{"formula": "W(NtBu)2(NMe2)2 adsorbed on hydroxylated α-Al2O3(0001), with 15.3 bridging OH per nm²", "case": "coverage 0.73 per nm², intact", "xc": "r2SCAN+rVV10", "d_min(H_ads···H_surf), nonbonded [Å]": 2.08}
{"formula": "bare Cu(111)", "case": "Cl atom (in Cl4Mo; bonded to Mo, and to Cu of the surface; one of 2 alike) of the adsorbed product of the step MoCl5 → MoCl4* + Cl*, coverage 1.14 per nm²", "xc": "r2SCAN+rVV10", "remark": "the product may have lower forms", "bond length d(Cl-Mo) [Å]": 2.43, "bond length between adsorbate Cl and surface Cu [Å]": 2.36, "vertical distance above the highest heavy atom of the adsorbate-free surface [Å]": 2.4}
{"formula": "an intermediate of the gas-phase protolysis RhCl(PF3)2 + N2H4 → Rh(NH2NH)(PF3)2 + HCl", "case": "singlet, whose only reacting bonds are the old H-N and the new Rh-N", "xc": "ωB97X-D3(BJ)", "H-Cl bond distance (bond that forms during the reaction) [Å]": 2.00, "H-Cl MBO (bond formed on reaction)": 0.26}
{"formula": "Ga DB (As_2O back-bonded) near Al₂O₃/In₀.₅Ga₀.₅As(001) with cation termination", "case": "0.5 Å into the In0.5Ga0.5As from interface 2, the lower cation-terminated (001) face of In0.5Ga0.5As against Al2O3, total charge 0, reaction: Ga• + H2 → Ga-H + H", "xc": "r2SCAN + harmonic transition-state theory", "remark": "one path at one site in one model; the released atom ends up bonded, not free; the end is hardly a minimum; only H's modes are counted; no tunnelling; not checked against measurements", "KIE (kH/kD) of the reverse reaction at 125 °C": 1.8, "KIE (kH/kD) of the reverse reaction at 400 °C": 1.6}
{"formula": "rutile GeO2", "sg": "P42/mnm", "case": "Ag on Ge's site, in its lowest form at each charge", "xc": "HSE", "remark": "not checked against measurements", "(+/0) thermodynamic transition level above the valence band edge [eV]": 0.85, "pressure coefficient of the energy separation from the VBM up to the (+1/0) level [meV/GPa]": 18, "pressure coefficient of EC − ε(+1/0) [meV/GPa]": 34}
{"formula": "1.5×10²¹ cm⁻³ Bi-doped Si₃Ge (P-4m2 host, Ge-site dopant fraction 12.5%)", "case": "ordered alloy phase, periodic dopants in the neutral charge state, undoped r2SCAN lattice vectors, spin-orbit effects omitted", "xc": "r²SCAN", "remark": "not checked against measurements", "Fermi velocity relative to that of the undoped band, corrected for supercell zone folding": 1.03, "unfolded-band spectral weight at kF [%]": 91, "contribution of bismuth orbitals to the band on the Fermi surface (FS) [%]": 9.7, "projected weight of the undoped band on the atom to be replaced, at the Fermi surface [%]": 4.4}
{"formula": "Ga dangling bond (backed by three As) with added H near the interface of HfO2 on GaAs(110)", "case": "0.9 Å inside GaAs from interface 1, the top GaAs (110) surface capped by HfO₂", "xc": "HSE", "remark": "one site in one model; shallow levels aren't counted; a lower structure may be missing", "equilibrium defect charge state across the full band gap of GaAs [e]": 0.00}
{"formula": "bond scission of adsorbed CH₃C(C)CH₂ that gives CH₃C(C)CH* and H* on ruthenium (101̄1)", "xc": "r2SCAN+rVV10//rev-vdW-DF2", "remark": "the same calculation in rev-vdW-DF2 missed its lab check", "Ea from the adsorbed reactant [eV]": 0.31}
{"formula": "bcc Mo symmetric tilt Σ9 (114)/[11̄0] GB with Al solute", "case": "solute replacing Mo at 2.9 Å from the GB plane, coverage of 1 atom per 0.84 nm²", "xc": "r²SCAN", "remark": "this method missed its lab check", "ΔE_seg (bulk Mo substitutional reference, negative = exothermic segregation) [eV]": -0.03}
{"formula": "V_O near the a-Al₂O₃/a-In₃GaZn₂O₈ interface", "case": "site with 2 Al and 1 In neighbors in amorphous Al₂O₃, 2.0 Å away from interface 1", "xc": "r²SCAN", "remark": "one site in one model; shallow levels aren't counted; a nearby site is lower; a lower state of another sort isn't counted; a lower structure may be missing", "q for E_VBM ≤ EF ≤ E_CBM in a-In₃GaZn₂O₈ [e]": 2}
{"formula": "the reaction CH3CH(CH2)NC(CH3)NCH(CH3)CH3* → CH3CH(CH)NC(CH3)NCH(CH3)CH3* + H* on Co(0001)", "xc": "optB88-vdW//rev-vdW-DF2", "remark": "not checked against measurements", "reaction energy for separately adsorbed reactants and products [eV]": -0.08}
{"formula": "bixbyite In₂O₃", "case": "Ga_In–Oᵢ, In site (6 × O, 2.13–2.23 Å), q = +2", "xc": "r²SCAN", "Bader charge on a single O atom at 1.0 Å from the defect centre [e]": -0.21, "Bader charge on a single O atom at 1.9 Å from the defect centre [e]": -0.65, "Bader charge on a single O atom at 2.0 Å from the defect centre [e]": -0.65, "Bader charge on a single O atom at 2.1 Å from the defect centre [e]": -1.28, "Bader charge on a single O atom at 2.3 Å from the defect centre [e]": -1.28, "mean QTAIM charge q(O) of 2 atoms 2.4 Å from the centre of the defect [e]": -1.29}
{"formula": "alpha-quartz SiO2", "sg": "P3221", "case": "vacancy of O, net spin 0 μB at charge 0 and 1 μB at charge -1", "xc": "HISS", "remark": "the same atoms are lower as another defect; from an extrapolated curve; such barriers missed their lab check, and real ones can be far lower", "Marcus barrier for electron capture in charge state 0 [eV]": 0.33}
{"formula": "a free-standing (-111) film of 5 cation layers cut from monoclinic (P21/c) Hf0.5Zr0.5O2", "case": "Hf and Zr in alternate planes, with 1 × (O added as a peroxide) on each face per 44 Å² cell", "xc": "r2SCAN+rVV10", "remark": "not checked against measurements; rough", "triplet–singlet energy difference (positive when the singlet is lower) [eV]": 3.8}
{"formula": "O interstitial in amorphous In-Ga-Zn-O (In:Ga:Zn = 1:1:2)", "xc": "HSE06 (relaxed in HSE06)", "remark": "a learned potential made the glass; not checked against measurements, and a related check on crystals missed", "standard deviation over sites of the effective correlation energy U [eV]": 0.31}
{"formula": "otherwise clean Si(001)-2×1 with one C atom replacing the atom at the nearest equivalent top site not bonded to the site", "case": "reaction SiH2Cl* → SiHCl* + H* (decomposition of an adsorbed fragment; the group's H moves to a surface Si atom that is three or more bonds from its site, and its Si atom bonds to a surface C atom that is two bonds from its site) at the two atoms of one dimer (Si-SiH2Cl and Si-Cl), in-plane supercell area 2.36 nm²", "xc": "transition-state theory on HSE06-D3(BJ)//r2SCAN+rVV10", "remark": "r2SCAN+rVV10 missed its lab check on barriers; a lower path may exist; its electronic state is in doubt; the reference surface relaxed to a lower form", "log10 of the rate constant in s⁻¹ at 400 °C": 1.2, "log10 of the rate constant in s⁻¹ at 600 °C": 3.8, "log10 of the rate constant in s⁻¹ at 800 °C": 5.5, "log10 of the rate constant in s⁻¹ at 1000 °C": 6.6}